First-principles data

optB88-vdW predicts that MoV3B4 (space group Pm, No. 6) (remark: doubtful: it includes the strain energy of another functional's geometry) has an energy of mixing ΔE_mix (reference states: VB and MoB, both in space group Pnma) of -14.46 meV per atom.